Simulation summary

compound, space group, functional, remark, magnetic moment [μB per atom]
Na2CoFeO6, #12, r²SCAN, the magnetic order is undecided, 0.50
monoclinic NdPO4, -, r²SCAN, 4f moments left out, 0.00
Ni4Pd11ZnSe2, #123, r²SCAN, the magnetic order is undecided, 0.27
KGaH4, #62, r²SCAN, -, 0.00
2H-VS2, -, r2SCAN+rVV10, -, 0.00
ThCrSiN, P4/nmm, r²SCAN, the magnetic order is undecided, 0.75
BiGa2O5, C2/c, r2SCAN+rVV10, -, 0.00
Tl2Sn2TaO5, #1, r²SCAN, -, 0.00
Tc3Mn4Os, Pm, r²SCAN, the magnetic order is undecided, 0.00
Ru5B2, Cm, r²SCAN, -, 0.00
RbSr2AsI2, P-6m2, r²SCAN, -, 0.00
CaCr6Sn, #139, r²SCAN, -, 0.10
SrMnWO6, #33, r2SCAN+U, -, 0.00
VOSe, #11, r2SCAN+rVV10, the magnetic order is undecided, 0.00
FeZnGa, #12, r²SCAN, -, 0.00
MnGeS3, #15, r2SCAN+rVV10, -, 0.00